LaI in P63/mmc | r2SCAN | D_calc 6.59 g/cm3 | formation energy with respect to competing phases -7 meV/atom | E_coh 3.85 eV/atom | DOS at the Fermi level 0.45 per eV per atom
YMn₂GeC in Cmcm | r2SCAN | D_calc 6.26 g/cm3 | formation energy with respect to competing phases 33 meV/atom | E_coh 4.87 eV/atom | DOS at the Fermi level 0.46 per eV per atom
Zr₃AgN in Cmcm | r2SCAN | D_calc 7.42 g/cm3 | formation energy with respect to competing phases -7 meV/atom | E_coh 5.83 eV/atom | DOS at the Fermi level 0.66 per eV per atom
InNb₃O₉ in Cc | r2SCAN | D_calc 5.57 g/cm3 | formation energy with respect to competing phases 33 meV/atom | E_coh 6.32 eV/atom
Zr₂Be₂In in P3̄m1 | r2SCAN | D_calc 5.74 g/cm3 | formation energy with respect to competing phases 558 meV/atom | E_coh 4.08 eV/atom | DOS at the Fermi level 0.69 per eV per atom
NiRhSi₂ in Pmc2₁ | r2SCAN | D_calc 7.03 g/cm3 | formation energy with respect to competing phases 0 meV/atom | E_coh 5.52 eV/atom | DOS at the Fermi level 0.27 per eV per atom
orthorhombic bismuth orthoniobate | r2SCAN+rVV10 | D_calc 7.35 g/cm3 | formation energy with respect to competing phases -35 meV/atom | E_coh 5.78 eV/atom; vs measured: BiNbO4 (phase not stated): density 7.297 g/cm³ (from XRD lattice parameters)
CuInGeTe4 in I-4 | r2SCAN+rVV10 | D_calc 5.75 g/cm3 | formation energy with respect to competing phases 18 meV/atom | E_coh 3.17 eV/atom
La₂₄In₇SbO₄₈ in P1, no spin | r2SCANh | D_calc 6.36 g/cm3
Dy₃SiS₂ in Immm | r2SCAN | D_calc 7.18 g/cm3 | formation energy with respect to competing phases -3 meV/atom | DOS at the Fermi level 0.25 per eV per atom
Y2Co3Ge5 in Ibam | r2SCAN | D_calc 7.40 g/cm3 | formation energy with respect to competing phases 0 meV/atom | E_coh 4.71 eV/atom | DOS at the Fermi level 0.47 per eV per atom
Ca₃Hf₂O₇ in Ccce | r2SCAN | D_calc 6.06 g/cm3 | formation energy with respect to competing phases 78 meV/atom | E_coh 6.74 eV/atom
CsLa₂I₇ in Cmmm | r2SCAN+rVV10 | D_calc 4.29 g/cm3 | formation energy with respect to competing phases 81 meV/atom | E_coh 3.64 eV/atom
CuHg₂InSe₄ in I4̄2m | r2SCAN | D_calc 6.89 g/cm3 | formation energy with respect to competing phases 2 meV/atom | E_coh 2.57 eV/atom
PrRhAl in Pnma | r2SCAN | D_calc 7.29 g/cm3 | formation energy with respect to competing phases -25 meV/atom | DOS at the Fermi level 0.61 per eV per atom
Mo2NiAs in C2/m | r2SCAN | D_calc 9.67 g/cm3 | formation energy with respect to competing phases 72 meV/atom | E_coh 4.82 eV/atom | DOS at the Fermi level 0.57 per eV per atom
LaVO3 in Pnma | r2SCAN | D_calc 6.56 g/cm3 | E_coh 6.71 eV/atom
La3GaSeBr2 in P4/mmm | r2SCAN+rVV10 | D_calc 5.31 g/cm3 | E_coh 4.73 eV/atom | DOS at the Fermi level 0.167 per eV per atom
RhIrO₄ in Cmmm | r2SCAN | D_calc 9.46 g/cm3 | formation energy with respect to competing phases -9 meV/atom | E_coh 4.97 eV/atom | DOS at the Fermi level 0.40 per eV per atom
gamma-tellurium(IV) oxide | r2SCAN | D_calc 5.60 g/cm3 | formation energy with respect to competing phases -64 meV/atom | E_coh 3.71 eV/atom; vs measured: TeO2 (P41212): density 5.9 g/cm³, cohesive energy 3.57 eV per atom (heats of formation)
Sc₂RuCu in P4/mmm | r2SCAN+rVV10 | D_calc 6.39 g/cm3 | formation energy with respect to competing phases -13 meV/atom | E_coh 5.29 eV/atom | DOS at the Fermi level 0.61 per eV per atom
Ag₂HgGeTe₄ in I4̄2m | r2SCAN+rVV10 | D_calc 6.56 g/cm3 | formation energy with respect to competing phases 12 meV/atom | E_coh 2.73 eV/atom
TaW5 in Cmmm | revTPSS | D_calc 19.12 g/cm3 | DOS at the Fermi level 0.37 per eV per atom
Mg₂GeS₄ in Pnma | r2SCAN | D_calc 2.87 g/cm3 | formation energy with respect to competing phases -38 meV/atom | E_coh 3.90 eV/atom